Computed values

Formula & Space group & System & Functional & Result \\
\hline
Bi$_{2}$O$_{2}$S & #58 & neutral $\mathrm{V_{Bi}}$ & r²SCAN & change in net magnetic moment per vacancy 1 μ_B \\
ThZrO$_{4}$(11$\bar{1}$) surface & #13 & - & r²SCAN & E$_{vac}$ − E$_{VBM}$ 6.55 eV \\
ThAl$_{4}$C$_{4}$(130) surface & #87 & - & r2SCAN+rVV10 & E$_{vac}$ − E$_{VBM}$ 4.28 eV \\
Hf$_{12}$ZrN$_{7}$ & #148 & - & r²SCAN & theoretical density 12.79 g cm⁻³; E$_{compound}$ − E$_{competing}$ phases 94 meV per atom; cohesive energy of the solid 7.11 eV/atom; N(E$_{F}$) 0.58 per eV per atom \\